Calculated properties

Crystal	Case	Functional	Remark	Result
a-InGaZnO₄ terminated by OH at an areal density of 6.9 nm⁻²	band of the O-H stretch of hydrogen-bonded OH bonded to Si (one mode per cell) at the reacting site after the step O-SiH2(NEt2)* + H2O → O-SiH2(OH)* + HNEt2 (earlier: SiH2(NEt2)2 binds at O-H and loses NEt2 as HNEt2), simulation cell of 1.2 nm²	rev-vdW-DF2	one small patch, and a learned potential made the glass; the product may have lower forms	mean length of the stretching bonds 1.010 Å
β-Si₃N₄(0001) with 6.0 NH₂/nm² and 6.0 NH/nm²	band of the C-H stretch of CH2 bonded to two C (the lower in wavenumber of 2 such; one mode per cell) at the reacting site after the step Ru(chd)(CO)3 → Ru(chd)(CO)2* + CO (chd = 1,3-cyclohexadiene), simulation cell of 1.5 nm²	r2SCAN+rVV10	the product may have lower forms	mean length of the stretching bonds 1.101 Å; Cartesian force constant between the bond's two atoms (along the bond) 27.5 eV/Å²
a-SiO₂ terminated by OH at an areal density of 4.1 nm⁻²	band of the O-H stretch of hydrogen-bonded OH bonded to Si (the highest in wavenumber of 3 such; one mode per cell) at the reacting site after the step O-H* + SiMe3(NC4H8) → O-SiMe2(NC4H8)* + CH4, simulation cell of 1.5 nm²	rev-vdW-DF2	one small patch, and a learned potential made the glass; the product may have lower forms	mean length of the stretching bonds 0.997 Å
clean Mo(110) surface	band of the B-F stretch of F bonded to B (one mode per cell) at the reacting site before the step F* + BF2* → BF3 (earlier: BF3 dissociates at its bond to F), simulation cell of 1.1 nm²	rev-vdW-DF2	-	mean length of the stretching bonds 1.336 Å
clean Ru(0001) surface	band of the antisymmetric C-H stretch of CH3 bonded to three Ru (2 modes per cell) at the reacting site after the step InMe3 → InMe2* + Me*, simulation cell of 1.0 nm²	r2SCAN+rVV10	the product may have lower forms	mean length of the stretching bonds 1.116 Å; Cartesian force constant between the bond's two atoms (along the bond) 24.8 eV/Å²
hydroxylated m-HfO₂(001) with 7.6 bridging OH/nm²	band of the antisymmetric Hf-O stretch of OH bonded to three Hf (mixed with the antisymmetric Hf-O stretch of OH bonded to two Hf; one mode per cell) at the reacting site after the step O-H* + HfCl4 → O-HfCl3* + HCl, simulation cell of 1.1 nm²	rev-vdW-DF2	the product may have lower forms	mean length of the stretching bonds 2.232 Å
1 ML Ge/Si(001)-2×1, otherwise clean	band of the symmetric Si-H stretch of SiH2 bonded to two Ge (one mode per cell) at the reacting site before the step SiH2* → SiH* + H* (bridging neighbouring atoms of two dimers in one row (Ge and Ge)), simulation cell of 2.4 nm²	r2SCAN+rVV10	-	mean length of the stretching bonds 1.491 Å; Cartesian force constant between the bond's two atoms (along the bond) 16.2 eV/Å²
Ge(100)-(2×1):H with one H bonded to each Ge of every dimer	band of the Hf-N stretch of N bonded to two C and Hf (mixed with the N-C stretch of CH2 bonded to C and N; the lower in wavenumber of 2 such; one mode per cell) at the reacting site after the step Ge-H* + Hf(NEtMe)4 → Ge-Hf(NEtMe)3* + HNEtMe, simulation cell of 1.3 nm²	PBEsol	the product may have lower forms	mean length of the stretching bonds 2.006 Å
hydroxylated α-Al₂O₃(0001) surface with 15.3 bridging OH groups per nm²	band of the C-H stretch of CH bonded to two C and Ru (the higher in wavenumber of 2 such; one mode per cell) at the reacting site after the step Ru(chd)(CO)3 → Ru(chd)(CO)2* + CO (chd = 1,3-cyclohexadiene), simulation cell of 1.4 nm²	rev-vdW-DF2	the product may have lower forms	mean length of the stretching bonds 1.094 Å
bare Ir(111)	band of the Ir-H stretch of IrH bonded to 9 Ir and Si (one mode per cell) at the reacting site before the step SiH2Cl* → SiH2* + Cl* (earlier: SiH2Cl2 dissociates at its bond to Cl), 1.0 nm² cell	PBEsol	one H had left the Si atom beforehand, which the equation doesn't show	mean length of the stretching bonds 1.610 Å
H-capped In₀.₅Ga₀.₅P(001)-(2×2)	band of the P-P stretch of PH2 bonded to P (one mode per cell) at the reacting site after the step PH3(g) + H* → PH2* + H2(g) (at a surface P atom; with one H on each dimer), simulation cell of 1.3 nm²	r2SCAN+rVV10	the product may have lower forms	mean length of the stretching bonds 2.186 Å; Cartesian force constant between the bond's two atoms (along the bond) 9.8 eV/Å²